Computed values

When a Si atom (in a molecule with no bond to the surface; bonded to C and 3 Cl) of intact adsorbed Si(nPr)Cl3 on non-crystalline SiO2 carrying 4.1 OH per nm² of surface (coverage 0.69 per nm²) is calculated with PBEsol ΔSCF on r2SCAN+rVV10 geometries (remark: not checked against measurements; one small patch, and a learned potential made the glass; the surface is metastable, as it has a lower form), the core-level Si 2p3/2 binding-energy shift (relative to Si bonded to C and 3 Cl in gaseous Si(nPr)Cl3) is -0.40 eV.
We ran DFT (r2SCAN) on interstitial H at the coincidence interface of Si-terminated CoSi2(111) with bcc Ta(110) (most stable site, one solute atom per 1.22 nm², matched at 5:8 surface cells, rotated by 24.7°, Ta strained by 0.5% and -1.5%) (remark: an idealized interface, with no sites tried inside the Ta) and found that its solute-to-nearest-Ta distance for the H solute is 1.91 Å, its Bader charge of the hydrogen solute is -0.72 e and its Voronoi cell volume of the H solute is 10.3 Å³.
When gaseous OsO2 (name: osmium dioxide) is calculated with PBE0-D3(BJ)//ωB97X-D3(BJ) (remark: the singlet is spin-contaminated, so the true gap is probably about twice this), the electronic energy of the singlet state with respect to the triplet state is 0.26 eV.
When gaseous SbH3⁺ (doublet, cation of: antimony trihydride) is calculated with ωB97X-D3(BJ), the Sb(center)–H(ligand) distance is 1.669 Å and the H–Sb–H angle is 110 degrees.
When an O atom (bonded to 1 In and 2 Zn; 3.44 Å from the defect) at an O vacancy (charge 0; the missing O was bonded to 2 In and 2 Zn; nearest metals In at 1.5 Å, Zn at 1.9 Å, In at 2.6 Å, Zn at 3.0 Å and Zn at 3.0 Å) in amorphous In-Zn oxide (In:Zn = 1:2) is calculated with HSE06 on r2SCAN geometries (remark: such values missed their lab check; a learned potential made the glass), the ¹⁷O quadrupole coupling constant (C_Q) is 3.68 MHz.
When the (110) APB with an in-plane rigid-body translation in CdS in F-43m, No. 216 (after sliding sideways from the ideal structure, repeated every 30 Å) is calculated with HSE06 on r2SCAN geometries (remark: not checked against measurements), the theoretical reference band gap, defect-free bulk is 2.108 eV.
We ran r2SCAN+rVV10 on an isolated slab with 4 metal-atom layers built from bulk ferroelectric Pca21 Hf0.5Zr0.5O2 in the (001) orientation (polar axis c, Hf and Zr in alternate planes, with 2 × (O replaced by 2 F) on each face per 26 Å² cell, faces named by its polarization as cut) (remark: not checked against measurements; the film left that phase as it relaxed, and what it became depends on the search) and found that its excess energy normalised to surface area, averaged over both sides, taking the crystal and free HF and H2O at 0 K as zero is -1.436 J/m2, its energy with respect to the bulk monoclinic (P21/c) phase and isolated HF and H2O molecules at 0 K is -553.2 meV per cation and its vacuum level offset ΔE_vac (positive polar face minus negative polar face) is 0.00 eV.
We ran r2SCAN+rVV10 on HCOOH on p(2×1)-O/W(110), 0.5 ML O in threefold hollows (coverage 0.88 per nm², reacted: split into CH2O (on W) and O (on W), 1 C-O bond opened) (remark: not checked against measurements; other products may be lower) and found that its reactive adsorption energy from the gas (negative if exothermic) is -2.22 eV.
When a surface Si atom (bonded to 3 Co and 2 Si, and to C of the adsorbate; level with the adsorbate-free surface's top heavy atom) beside intact adsorbed hexafluoroacetylacetone (enol) on bare CoSi2(111), ending in a Si-Co-Si trilayer (coverage 0.91 per nm²) is calculated with PBEsol ΔSCF on r2SCAN+rVV10 geometries (remark: its lab check passed, but had no case like this), the silicon 2p3/2 electron binding energy below the Fermi level after calibration against a single experimental peak is 99.48 eV and the ΔE_B(Si 2p3/2) relative to the substrate line is -0.10 eV.
When the reaction CH2CHCHCH* → CHCHCHCH* + H* on Mo(110) is calculated with harmonic transition-state theory on RPBE//rev-vdW-DF2, the 200 °C forward rate constant, log10(k/s⁻¹) is 10.8, the 300 °C forward rate constant, log10(k/s⁻¹) is 11.3, the 400 °C forward rate constant, log10(k/s⁻¹) is 11.6 and the common logarithm of the rate constant of the back reaction in s⁻¹ per site, at 300 °C and unit coverages is 5.1.
When an In atom (with a share of the trapped electrons; neighbours O at 2.11, 2.18, 2.20, 2.26 and 2.26 Å; nearest metal In at 2.87 Å; 1.86 Å from the defect) at an O vacancy (charge 0; the missing O was bonded to 3 In; nearest metals In at 1.7 Å, In at 1.9 Å, In at 2.3 Å, In at 3.1 Å and Ga at 3.3 Å) in a-InGaZnO (In:Ga:Zn = 2:1:1) is calculated with LAK on r2SCAN geometries (remark: such values missed their lab check, which had only other elements; a learned potential made the glass), the nuclear quadrupole interaction constant C_Q(¹¹⁵In) is -184 MHz and the electric field gradient asymmetry parameter is 0.50.
When a freestanding 3.11 nm (111) film of NiSi2 in Fm-3m, No. 225 (30 atomic layers, both faces Si-terminated and cut 0.78 Å above the next Ni layer, 300 K, current along [10-1], by projection on atomic spheres) is calculated with DFT (r2SCAN), the fraction of the ballistic conductance carried by layer 13 from the top (Si) is 1.8 %, the fraction of the ballistic conductance carried by layer 14 from the top (Ni) is 6.2 % and the fraction of the ballistic conductance carried by layer 15 from the top (Si) is 1.8 %.